Calculated properties

## Si(100)-(2×1) surface made up of H–Si–Si–NH2 dimers with all NH2 groups on one side of the row, band of the Si-N stretch of NH2 bonded to Si (mixed with the motion of the slab's own bonds; one mode per cell) at the reacting site after the step N-H* + MoO2Cl2 → N-MoO2Cl* + HCl, 1.2 nm² cell
rev-vdW-DF2 results
remark: the product may have lower forms
ν̃_harm: 755 cm⁻¹